Simulation summary

r²SCAN predicts that a Na dopant on a Si site in pyrite-type SiN2 (1 in 16) has a lattice parameter a of 4.478 angstrom, an average distance from the dopant site to its 6 nearest neighbors of 2.123 angstrom and a ΔV_atom/V_atom of 2.610 %.

r2SCAN+D4 predicts that Ca2BN2F(001) surface in Pnma, orthorhombic (5.0 Å film) has a surface energy per unit area of 1.37 J m-2.

LDA gives neutral Ti on the Pd site in TiPdZnAl in F-43m, cubic (32-atom cell, from the pure elements) a defect formation energy of 1.16 eV.

GGA-PBEsol predicts that the (11-20) surface of BaNi3 in R-3m (8.1 Å film) has an average DOS within approximately ±0.2 eV of the Fermi level of 1.389 states/eV per atom.

r²SCAN gives an In dopant on a Fe site in Ba3UFeSe6 in R-3c, rhombohedral (1 in 4) (remark: not the ground state) an average DOS within approximately ±0.4 eV of the Fermi level of 0.307 states/eV per atom, a spin polarization around the Fermi energy of 75.64 %, a total spin magnetic moment of the cell of 21 μ_B and a largest local spin magnetic moment μ_spin of 3.467 μ_B.

r²SCAN gives a neutral Al monovacancy (site 2 of 8) in Al8N7P in Cm, monoclinic (32-atom cell, from the pure elements) a defect formation energy of 4.89 eV.

r2SCAN+SOC predicts that Zn substituting for Al in HfGaAl2 in I4/mmm (1 in 18) has an average DOS within approximately ±0.4 eV of the Fermi level of 0.304 states/eV per atom.

r2SCAN+SOC predicts that a Zr dopant on an Y site in LaYAgZn in P4mm, tetragonal (1 in 8) (remark: doubtful: it includes the strain energy of another functional's geometry) has a substitution energy of 0.78 eV.

r²SCAN predicts that a neutral Ti vacancy in ZrTiMoPd in F-43m (32-atom cell, from the pure elements) has a defect formation energy of 3.71 eV.

HSE gives a Mn dopant on a vanadium site (next to 1 Al, 7 Cr and 6 V) in V6Cr5Al in C2/m, monoclinic (1 in 12) a substitution energy of 1.88 eV.

TM gives SrMgPt2Sn in I-4m2 an average DOS within approximately ±0.2 eV of the Fermi level of 0.450 states/eV per atom.

N12 gives Cd4ZnTe5(010) surface in Cm, monoclinic (4.5 Å film) an IP of 5.17 eV.

r²SCAN predicts that neutral Al on the Fe site in La2FeAlO6 in R-3, rhombohedral (40-atom cell) (remark: not the ground state) has a total spin magnetic moment of the cell of 15 μ_B and a largest local spin magnetic moment μ_spin of 4.045 μ_B.

vdW-DF2 predicts that an Au dopant on an Ag site (site 1 of 2) in Ag3PSe4 in I-42m, tetragonal (1 in 12) has a substitution energy of 0.44 eV.

r²SCAN gives a S dopant on an As site (site 3 of 3) in In8P4As3Sb in P3m1, trigonal (1 in 9) a substitution energy of 0.18 eV.

r²SCAN gives a Si dopant on a Sn site in ZrNbSn in I4/mmm, tetragonal (1 in 10) a lattice parameter a of 4.026 angstrom, a cell parameter along the c axis of 15.50 angstrom, an average distance from the dopant site to its 9 nearest neighbors of 2.795 angstrom and a ΔV_atom/V_atom of -1.500 %.